{"formula": "ScAsS3", "sg": "P21/m", "xc": "rVV10", "bulk modulus K [GPa]": 38}
{"formula": "monoclinic Ba2AgIn2", "sg": "C2/m", "xc": "PET-OMAD-S (machine-learned potential)", "bulk modulus K [GPa]": 31}
{"formula": "tetragonal ordered Mg0.5Cd0.5Se", "sg": "I-42d", "xc": "MACE-MPA-0 (machine-learned potential)", "bulk modulus K [GPa]": 42}
{"formula": "monoclinic Sr2AlGeP", "sg": "P21/m", "xc": "GGA-PBEsol", "bulk modulus K [GPa]": 35}
{"formula": "Sc6Co3AsP2", "sg": "C2", "xc": "r²SCAN", "bulk modulus K [GPa]": 114}
{"formula": "orthorhombic LaNi2Pt2Ga6", "sg": "Amm2", "xc": "GGA-PBEsol", "bulk modulus K [GPa]": 136}
{"formula": "rhombohedral ordered InTe0.5Se0.5", "sg": "R-3m", "xc": "MACE-MPA-0 (machine-learned potential)", "bulk modulus K [GPa]": 37}
{"formula": "MnBiS2", "sg": "C2/m", "xc": "r²SCAN", "remark": "doubtful", "bulk modulus K [GPa]": 68}